Simulation summary

With BEEF-vdW on rev-vdW-DF2 geometries, we obtain for an ordered monolayer of the aminosilane C14H16F17NSi (O-H* + R-SiMe2(NMe2) → O-SiMe2R* + HNMe2, R = 1H,1H,2H,2H-perfluorodecyl) on α-quartz SiO2(10-10) with 7.6 vicinal silanols per nm² (2.55 molecules per nm², 2 per cell) (remark: not checked against measurements) a reaction energy per molecule (from the uncoated surface and the gas, negative if favourable) of -1.27 eV.
Calculations on an ordered monolayer of the amine C12H27N (R-NH2 → RNH2*, R = dodecyl) on bare Ta(110) (4.35 molecules per nm², 1 per cell) with BEEF-vdW on rev-vdW-DF2 geometries (remark: not checked against measurements) yield a reaction energy per molecule (from the uncoated surface and the gas, negative if favourable) of -1.58 eV and a work function of the uncoated surface of 5.01 eV.
Calculations on an ordered monolayer of the thiol C10H5F17S (R-SH → RS* + H*, R = 1H,1H,2H,2H-perfluorodecyl, H* on a surface anion) on bare SnO₂(110) in the rutile structure (2.33 molecules per square nanometre, with 1 in the computational cell) with optB88-vdW on rev-vdW-DF2 geometries (remark: not checked against measurements; sensitive to the slab's thickness) yield a reaction energy per molecule (from the uncoated surface and the gas, negative if favourable) of -3.05 eV.
With r2SCAN+rVV10 on rev-vdW-DF2 geometries, we obtain for an ordered monolayer of the thiol C6H6S (R-SH → RS* + ½ H2, R = phenyl) on bare ZrN(100) (3.18 molecules per nm², 1 per cell) (remark: not checked against measurements) a reaction energy per molecule (from the uncoated surface and the gas, negative if favourable) of -2.64 eV and a work function of the uncoated surface of 2.28 eV.